Simulation summary

1. layer of atomic O on the Ru/Si-terminated CsCl-type RuSi(110) surface, O at a coverage of 9.6 × 10¹⁸ atoms m⁻²: r2SCAN+rVV10 on rescaled rev-vdW-DF2 geometries (remark: the same calculation in rev-vdW-DF2 missed its lab check on pure metals; the layer reconstructs the surface, and other reconstructions may be lower; metastable, as a structure with another adatom moved lies lower) integral adsorption energy per O atom relative to gaseous H2O − H2, negative if exothermic -0.34 eV
2. an extra Cl atom in amorphous Ta75Si25, in one cell, at the highest saddle of the easiest endless path, with nearby atoms Si 2.34, Ta 2.37, Ta 2.38, Ta 2.40, Ta 2.80 Å away: r2SCAN (remark: a learned potential made the glass; no mode is imaginary here, as the unstable one also moves the host) vibration frequency of the softest of the three chlorine modes in a static host 138 cm⁻¹, intermediate of the three vibrational eigenfrequencies of the Cl atom in a static host 295 cm⁻¹, highest of the three Cl vibrational frequencies with host atoms fixed 336 cm⁻¹
3. hydroxylated rutile SnO2(110), with 4.7 terminal OH and 4.7 bridging OH per nm², ordered monolayer of the silanetriol C18H40O3Si (O-H* + R-Si(OH)3 → O-Si(OH)2R* + H2O, R = octadecyl), 4.66 molecules/nm², 2 per cell: r2SCAN+rVV10 on rev-vdW-DF2 geometries (remark: not checked against measurements; sensitive to the slab's thickness; the silanes aren't cross-linked) grafting energy per molecule from the vapour onto the ungrafted surface (favourable when negative) -1.74 eV
4. Mo3 Si1 in No. 223, interstitial helium (He_{i}) diffusion: PBEsol on rescaled r2SCAN geometries (remark: not checked against measurements) E_m (3D diffusion, without ZPE) 0.27 eV, 3D diffusion barrier with r2SCAN zero-point correction 0.25 eV
5. gas-phase silyl group transfer between Pt(CH3)2(CO)2 and Si2H6 producing Pt(SiH3)(CH3)(CO)2 and SiH3CH3: r2SCAN-D4//ωB97X-D3(BJ) (remark: not checked against measurements; a far lower saddle may exist) relative enthalpy ΔH of the singlet TS in step 2 of 2 at 298 K (separated reactants as zero) 91.1 kJ mol⁻¹
6. wurtzite GaN in P63mc, S on N's site next to a vacancy of Ga, charge 0, spin 1, about C1 symmetry, nucleus: Ga with 4 N at 1.92 to 1.95 Å, 1.94 Å from the atom with the most spin: PBEsol on HSE06 geometries e²qQ/h for ⁶⁹Ga 9.84 MHz, site spin magnetisation (Voronoi-cell integration) 0.000 electrons
7. diamond cubic Si in Fd-3m, Zn on Si's site next to Zn on Si's site, net spin 1 μB at charge -1 and 0 μB at charge -2: r2SCAN (remark: depends on the cell's size; from an extrapolated curve; such barriers missed their lab check, and real ones can be far lower) classical electron capture barrier at charge -1 from the configuration coordinate diagram 0.52 eV
8. Cu1 I1 in No. 216, under uniaxial tension along [111], all other stress components relaxed: r2SCAN (remark: this method missed its lab check; the functionals may not fail in the same way) ideal tensile strength (first maximum of the true stress) 6.95 GPa, theoretical strength as a fraction of the modulus of elasticity E 0.117
9. one O2 molecule on free-standing graphene with a divacancy whose 4 rim atoms are replaced by N: RPBE-D3(0) on r2SCAN+rVV10 geometries (remark: r2SCAN+rVV10 missed its lab check on the few such cases measured; the molecule can also react with the sheet) E(physisorbed system) − E(clean surface) − E(free adsorbate) -0.107 eV
10. amorphous SiO2 with 4.1 OH per nm², reaction O-H* + O-SnCl3* → (O)2SnCl2* + HCl (later ligand exchange; following O-H* + SnCl4 → O-SnCl3* + HCl; the grafted Sn is bonded to one O and one OH of the surface), 1.45 nm² cell: r2SCAN+rVV10 (remark: one patch of a glass that a learned potential made) Bader partial charge of the reacting oxygen atom at the transition state -1.44 e, Bader partial charge of the reacting hydrogen atom at the transition state 0.58 e, Bader partial charge of the reacting tin atom at the transition state 2.31 e, Bader partial charge of the reacting chlorine atom at the transition state -0.66 e
11. amorphous In-Zn oxide (In:Zn = 5:1), O atom (bonded to 4 In; 2.45 Å from the defect) at interstitial H (charge -1; as H on metal; nearest metals Zn at 1.7 Å, In at 1.9 Å, In at 2.3 Å, In at 3.1 Å and In at 3.4 Å): LAK on r2SCAN geometries (remark: such values missed their lab check; a learned potential made the glass; usually not the lowest form at this charge) ¹⁷O quadrupolar coupling constant C_Q 2.44 MHz
12. the reaction SiH3CH3* → CH3* + SiH3* on Co/Si-terminated CoSi2(110): r2SCAN+rVV10//rev-vdW-DF2 (remark: the same calculation in rev-vdW-DF2 missed its lab check; it probably has a faster way to split; only an estimate, as no saddle converged) intrinsic activation energy of the surface step, from the adsorbed reactant 0.58 eV, E_a,app (from the gas-phase reactant) 0.23 eV
13. Au in No. 225, substitutional Os on the Au site at the 1/2⟨110⟩ 60° dislocation, b = 1/2⟨110⟩, ξ ∥ ⟨110⟩, (111) glide plane, defect repeated periodically every 8.7 Å along the line: PBEsol (remark: the same calculation in r2SCAN missed its lab check in other metals) E_b to the dislocation, positive if attractive 0.03 eV
14. amorphous Ga-Zn mixed oxide with a molar Ga-to-Zn ratio of 1:2, O atom (bonded to 1 Ga and 3 Zn; 2.96 Å from the defect) at an O vacancy (charge 0; the missing O was bonded to 1 Ga and 3 Zn; nearest metals Zn at 1.7 Å, Zn at 1.8 Å, Zn at 1.9 Å, Ga at 3.0 Å and Zn at 3.2 Å): r2SCAN (remark: such values missed their lab check; a learned potential made the glass; includes a lasting rearrangement of the glass) ¹⁷O quadrupolar coupling constant C_Q 4.31 MHz, EFG asymmetry parameter η 0.35
15. (OH + H)/Si0.5Ge0.5(100) (Si–OH and Ge–H on each dimer, alternate sides of the row), F atom (bonded to Ge of the surface; accepting an H bond from O) of reacted XeF2 (split into Xe (with no bond to the surface), F (on Ge) and F (on Si)), 0.82 nm⁻² coverage: PBEsol ΔSCF on r2SCAN+rVV10 geometries (remark: not checked against measurements; one random arrangement of the alloy; other products may be lower) F 1s XPS chemical shift referenced to the F atom bonded to Xe in the free XeF2 molecule -2.53 eV
16. second intermediate in the aqueous cleavage of the Si-Si bond of Si(SiH3)(OH)2-SiH3 (a cluster model of silicon) by water, 6 further explicit waters, in pure water, associative path; at this point: with the bond broken and a new group on the center: ωB97M-V/SMD//B3LYP-D4 IAO-derived charge of the silicon center 1.52 e, IAO-derived partial atomic charge on the Si being displaced -0.27 e
17. m-ZrO2, (C_{O} + Mg_{Zr}) complex, charge +1, spin 1/2, on the O site with 3 Zr at a mean 2.09 Å, about C1 symmetry, nucleus: Zr with 6 O at 2.02 to 2.33 Å and 1 C at 2.36 Å, 2.36 Å from the atom with the most spin: PBEsol on HSE06 geometries (remark: this charge is never the stable one; the isotropic part is numerically unsure by about 3 MHz; the isotropic part lacks core polarization) ⁹¹Zr isotropic hyperfine coupling constant -1.47 MHz
18. clean NiSi(010) (Pnma setting, b the shortest axis), surface Si atom (bonded to 4 Ni and Si, and to O of the adsorbate; level with the adsorbate-free surface's top heavy atom) beside intact adsorbed SiMe3(OH), 0.89 nm⁻² coverage: r2SCAN ΔSCF on r2SCAN+rVV10 geometries (remark: its lab check passed, but had no case like this; the thin slab distorts; the surface is metastable, as it has a lower form) BE(Si 2p3/2) relative to the Fermi edge with single-line experimental calibration 100.07 eV, ΔBE(Si 2p3/2) vs. the substrate peak 0.51 eV, initial-state contribution to the Si 2p3/2 core-level shift relative to the substrate peak 0.37 eV, final-state (screening) contribution to the Si 2p3/2 binding energy shift from the substrate line 0.14 eV
19. H/4H-SiC(0001) (1 ML, atop Si), F atom (in ClF, which has no bond to the surface; bonded to Cl) of reacted ClF3 (split into ClF (with no bond to the surface) and 2 × F (on Si)), 1.02 nm⁻² coverage: r2SCAN ΔSCF on r2SCAN+rVV10 geometries (remark: other products may be lower; less sure, as electrons probably drifted into a level that the hole pulls down; a charge-transfer final state, so the main line may lie higher) F 1s BE (vs. E_vac of the adsorbate-free surface, one-point calibration to experiment) 689.03 eV
20. H abstraction from CH3OH* forming CH3O* and H* on Mo(110) functionalized with 2.3 acac per nm², 1.75 nm² cell, acac: acetylacetonate: r2SCAN+rVV10//rev-vdW-DF2 (remark: the same calculation in rev-vdW-DF2 missed its lab check on clean surfaces' barriers; the layer has a lower arrangement that the search missed; the barrier may be too high, as the path starts above the reactants' lowest state; any barrier to entering the layer is left out) E_a,app (from the gas-phase reactant) -0.50 eV
21. Ta2AlC in P63/mmc, Cl migration by the interstitial mechanism, at the highest saddle for diffusion within the (001) plane, Cl next to 3 Al and 3 Ta and 1 C, host Al displaced off the lattice sites: r2SCAN energy ħω of the lower of the two Cl modes transverse to the diffusion path (frozen lattice) 36 meV, energy ħω of the higher of the two Cl modes transverse to the diffusion path (frozen lattice) 40 meV
22. amorphous In-Ga-Zn-O (In:Ga:Zn = 3:2:1), O atom (neighbours Ga at 1.83 Å (which has 4 O), Zn at 2.07 Å (5 O), In at 2.20 Å (6 O), Ga at 2.32 Å (5 O); 2.97 Å from the defect) at interstitial H (charge -1; as H on metal; nearest metals Ga at 1.6 Å, Ga at 2.9 Å, In at 3.0 Å, Zn at 3.5 Å and Ga at 3.5 Å): LAK on r2SCAN geometries (remark: such values missed their lab check; a learned potential made the glass; usually not the lowest form at this charge) ¹⁷O quadrupolar coupling constant C_Q -2.43 MHz, EFG asymmetry parameter η 0.08
23. reaction cyclo[CCCHCHCHCH]* → CCHCHCHCHC* on Si/Ti-terminated C54-TiSi2(131) (axes a < b < c): RPBE//rev-vdW-DF2 (remark: not checked against measurements) energy change of the surface reaction, each species adsorbed on its own 0.65 eV
24. Al1 As1 in No. 216, (111)[11-2] shear at a constant hydrostatic pressure of 8 GPa, other stress components relaxed, stress and strain relative to the hydrostatic state: RPBE (remark: not checked against measurements) ideal shear strength τ_max (first peak of true stress vs. strain) 4.04 GPa, critical engineering shear strain at the stress peak 28 %
25. rock salt MgO, P_{O}, charge state -1: HSE06 (partly with r2SCAN force constants) + T-matrix (remark: not checked against measurements; the defect's scattering is probably a little low; a charged defect's resonance can depend on the cell's size) lowest frequency of resonant phonon scattering, identified from phase shifts, sharp or broad 5.8 THz
26. F_O defect in a-Ga-Zn-O (Ga/Zn = 1/5), O site originally coordinated by four Zn atoms at 1.89, 1.94, 1.96 and 2.19 Å: HSE06 (remark: a learned potential made the glass; not checked against measurements; one site in one model) Fermi level, counted upwards from the conduction band minimum, at which the ion takes two electrons and parts into a neutral O vacancy and a distant ion (charge +1) 0.02 eV
27. Br-covered GaAs(110) at a coverage of 3.0 Br atoms/nm², starting from the clean surface, surface area of 1.35 nm² per cell: r2SCAN+rVV10 (remark: a rebuilt layer, which a real surface needn't reach; from a provisional projection) average ICOHP of the intact Ga–As back bonds before surface modification (lifted surface Ga bonded to 2 added Br) -5.55 eV, average ICOHP of the intact Ga–As back bonds after modification for a lifted surface Ga atom bonded to 2 added Br -4.85 eV
28. Ga adatom on W(100): r2SCAN+rVV10 (remark: the slab's magnetism may be an artefact) exchange-reaction energy with a surface atom 1.220 eV
29. 2H-MoSe2, Be_{Mo}, dopant-favourable growth limit, (Δμ_Be, Δμ_Mo) = (-1.88, -2.27) eV with respect to the elements: r2SCAN+rVV10 with HSE06 band edges (remark: a lower state may be missing; not checked against measurements) defect formation energy at the valence band maximum (q = -3) 6.71 eV
30. sphalerite-type CdTe, (Cl_{Te} + V_{Cd}) complex, charge state -1, C_3v symmetry: RPBE at r2SCAN's lattice mean Cl–Cd distance over 3 neighbors of the defect Cl atom in a 64-site cell with one k-point 2.773 Å
31. YAG (Y3Al5O12), Ar_{i}: HSE06 (remark: this charge state isn't settled) nearest-neighbour distance d_NN of Ar (neighbour: O), charge 0 2.34 Å
32. c-Si (Fd-3m) at a substitutional Mg doping level of 3.9×10²⁰ cm⁻³ (atomic fraction 0.781%), non-SOC calculation, ordered array of neutral impurities, host at its undoped r2SCAN lattice constants: LAK on r2SCAN geometries (remark: not checked against measurements; its carriers are neither clearly free nor bound) magnetic moment per dopant atom 2 μ_B, magnetisation projected onto the Mg atom 0.06 μ_B, magnetic moment on the atoms neighboring Mg 0.42 μ_B